First-principles data

At the DFT-LDA level, the Sb(Te) defect (site 1 of 4) in ZrSeTe in Cm (substituted fraction x = 1/12) shows a density of states within about 0.4 eV of the Fermi energy of 0.273 states/eV per atom.
At the hybrid DFT (HSE06) level, the (11-20) surface of NiCo2Ge2 in P-6m2 (7.7 Å thick film) (remark: not the ground state) shows a work function of 4.90 eV.
According to HISS, Sr2CuNi3Sb4 in C222 has a density of states within about 0.4 eV of the Fermi energy of 0.358 states/eV per atom.
At the DFT (PBEsol) level, the (010) surface of Pb4O2SBr2 in C2/m (8.1 Å thick film) shows an ionization potential (IP) of 5.04 eV.
According to DFT (r2SCAN), HfZrCoAs in P21/m has a cell volume per atom of 17.3 Å^3/atom.
According to BEEF-vdW, a two-dimensional crystal of ordered ReSe0.5Te1.5 in P-1 (1 layer thick) (remark: doubtful: it includes the strain energy of another functional's geometry) has a formation enthalpy of -0.06 eV/atom.
At the DFT (r2SCAN) level, Au substituting for Co in CaCoSi in P4/nmm (1 in 8) shows an a of 3.892 Å, a unit-cell parameter c of 7.546 Å, a mean dopant-site bond length (CN = 4) of 2.481 Å and a relative change in mean atomic volume of -0.498 %.
According to DFT (PBEsol), the (100) surface of HfNi2Si2 in P4/nmm (7.4 Å film) has an E_surf of 2.26 J/m2.